Simulation summary

| Crystal | Symmetry | Method | Result |
|---|---|---|---|
| Ti₇AlN₈ (100) | Fm3̄m, cubic | learned potential, on a structure that it relaxed and DFT didn't | adsorption energy of N2 by a learned potential, on a structure that it relaxed and DFT didn't -0.33 eV; adsorption energy of H2O by a learned potential, on a structure that it relaxed and DFT didn't -0.74 eV; adsorption energy of N2 less that of H2O by a learned potential, on a structure that it relaxed and DFT didn't 0.42 eV |
| LuCu3O6 | C2/m | r2SCAN+U+rVV10 | bulk modulus 95 GPa |